First-principles data

| Formula | Case | Functional | Remark | Absolute vacuum-level difference between the two surfaces [eV] |
|---|---|---|---|---|
| nonpolar o-phase (Pbcn) HfO2 (100) film with 6 layers of metal ions and vacuum on both sides | indexed on a 4.9 × 5.7 × 5.2 Å cell, with 2 H2O taken up on each face per 30 Å² cell | LDA on r2SCAN+rVV10 geometries | not checked against measurements; sensitive to the arrangement of H | 0.00 |
| freestanding ZrO2 membrane with (110) faces and 8 cation layers, derived from the polar oIII polymorph (Pca2_1) | polar axis c, with 2 H2O taken up on each face per 37 Å² cell | PBEsol on r2SCAN+rVV10 geometries | not checked against measurements; sensitive to the arrangement of H | 0.01 |